We ran DFT-r2SCAN on Ba2Pd4GaGe3 [P-4m2] and found that its theoretical E_g is 0.00 eV.
We ran r2SCAN+U on Pu2HgF7 [#2] and found that its absolute local spin moment on Pu including SOC is 3.84 μB and its total spin mag. moment incl. SO coupling is 8.70 μB per formula unit.
We ran r2SCAN+rVV10 shifted to the HSE06 gap on SnU3Rb4S12 [#229] and found that its absorption coefficient at 589 nm from direct transitions is 46 per μm and its η_max of an ideal 0.5 μm thick solar cell (direct transitions only) is 31.2 %.
We ran DFT-HSE06 on LiAg2PO4 [I-4] and found that its theoretical E_g is 2.79 eV.